CoAl₂O₄ (cobalt aluminate) (space group Fd3̄m, no. 227) | r2SCAN meta-GGA | phonon MFP at 50% of cumulative κ_L at 300 K from the Boltzmann transport equation with r2SCAN: 82.6 nm | four-phonon (4ph) share of scattering among the phonons responsible for heat transport at 300 K from the Peierls–Boltzmann equation in r2SCAN: 2.7 %
GdV₂O₄ (space group I4₁/amd, no. 141) | r2SCAN meta-GGA | phonon MFP at 50% of cumulative κ_L at 300 K from the Boltzmann transport equation with r2SCAN: 31.6 nm | four-phonon (4ph) share of scattering among the phonons responsible for heat transport at 300 K from the Peierls–Boltzmann equation in r2SCAN: 8.2 %
ZrTe₄ (space group P4/mcc, no. 124) | r2SCAN+rVV10 | phonon MFP at 50% of cumulative κ_L at 300 K from the Boltzmann transport equation with r2SCAN: 55.1 nm | four-phonon (4ph) share of scattering among the phonons responsible for heat transport at 300 K from the Peierls–Boltzmann equation in r2SCAN: 3.0 %
ZrVF₆ (space group Fm3̄m, no. 225) | r2SCAN meta-GGA | phonon MFP at 50% of cumulative κ_L at 300 K from the Boltzmann transport equation with r2SCAN: 4.1 nm | four-phonon (4ph) share of scattering among the phonons responsible for heat transport at 300 K from the Peierls–Boltzmann equation in r2SCAN: 25.0 %
Si₂Se (space group Cmcm, no. 63) | r2SCAN+rVV10 | phonon MFP at 50% of cumulative κ_L at 300 K from the Boltzmann transport equation with r2SCAN: 50.3 nm | four-phonon (4ph) share of scattering among the phonons responsible for heat transport at 300 K from the Peierls–Boltzmann equation in r2SCAN: 13.5 %
Na3BeAlSi2O8 (space group P21212) | r2SCAN meta-GGA | phonon MFP at 50% of cumulative κ_L at 300 K from the Boltzmann transport equation with r2SCAN: 51.2 nm | mean κ_lat at 300 K with no phonon–isotope scattering (r2SCAN phonon BTE): 4.03 W/m·K | four-phonon (4ph) share of scattering among the phonons responsible for heat transport at 300 K from the Peierls–Boltzmann equation in r2SCAN: 11.0 %
Sr₂Nb₂O₇ (strontium pyroniobate) (space group P1̄, no. 2) | r2SCAN meta-GGA | phonon MFP at 50% of cumulative κ_L at 300 K from the Boltzmann transport equation with r2SCAN: 11.8 nm | four-phonon (4ph) share of scattering among the phonons responsible for heat transport at 300 K from the Peierls–Boltzmann equation in r2SCAN: 10.3 %
Sn₂Te₃ (space group R3̄m, no. 166) | r2SCAN+rVV10 | phonon MFP at 50% of cumulative κ_L at 300 K from the Boltzmann transport equation with r2SCAN: 13.8 nm | four-phonon (4ph) share of scattering among the phonons responsible for heat transport at 300 K from the Peierls–Boltzmann equation in r2SCAN: 8.2 %